compound	space group	case	method	remark	result
hexagonal Au₃Cu₂In	P-6m2	-	r2SCAN	-	stiffness matrix element C44 35.68 GPa; Poisson's ratio (Hill) 0.436; longitudinal acoustic velocity (polycrystalline average) 3.241 km/s; polycrystalline shear wave velocity 1.091 km/s; elastic-constant Debye temperature T_D 145.1 K
monoclinic Hg₃BiClI₂	Pm	-	r²SCAN+SOC	-	volume 37.7 Å^3/atom
rhombohedral VCr₃S₆	R-3	-	LDA	not the ground state	computed E_gap 0.00 eV
SbNTe	P21/c	+2% biaxial strain in the (001) plane	HSE06+D3(BJ)	doubtful: the result may have an error that comes from the set-up or the analysis	minimum optical phonon frequency ω_min at the Γ point (imaginary modes negative) -36.53 cm^-1
trigonal Fe₂Si (diiron silicide)	P-3m1	-0.5% biaxial strain in the (0001) plane	WC	-	D(E) averaged from about 0.2 eV below to about 0.2 eV above E_F 0.557 states/eV per atom; spin polarization near the Fermi level 59.22 %; maximum site-projected spin moment 2.506 μB
tetragonal LiBaOH	P4/nmm	-	SevenNet-l3i5 (machine-learned potential)	-	volume 15.2 Å^3/atom
trigonal Cd₅HgS₄Se₂	P3m1	-	r2SCAN	-	computed E_gap 0.85 eV
hexagonal Ti₆HfSiC₄	P-6m2	-	vdW-DF2	-	D(E) averaged from about 0.4 eV below to about 0.4 eV above E_F 0.526 states/eV per atom
rhombohedral NiSc₂SiO₆	R-3	-	r2SCAN	-	computed E_gap 3.13 eV
monoclinic TaNbVSi₆	P2	-	PBEsol	without LO-TO splitting	highest Γ-point phonon frequency 427 cm^-1
hexagonal KVCl₃	P6₃/mmc	-	r2SCAN	not the ground state	minimum optical phonon frequency ω_min at the Γ point (imaginary modes negative) -30.00 cm^-1
cubic TaFeIrZn	F-43m	-	PBEsol	-	volume 13.7 Å^3/atom